When the reaction Rh(EtCp)(chd)* → Rh(chd)* + (EtCp)* on Rh(111) precovered with 7.6 O per nm² (1.57 nm² cell, chd: 1,3-cyclohexadiene) is calculated with r2SCAN+rVV10//rev-vdW-DF2 (remark: the same calculation in rev-vdW-DF2 missed its lab check on clean surfaces' barriers; the layer has a lower arrangement that the search missed; counts from the reactant's rearranged layer; the top may be too high, as its layer is in a higher form than the reactant's; the search may have missed a lower arrangement of the layer; the clean surface's value is doubtful; DFT didn't follow the whole path; the slab's lower magnetic state isn't used; it binds differently on the clean surface), the difference in gas-referenced transition-state energy between the covered and clean surfaces (covered − clean) is 1.29 eV.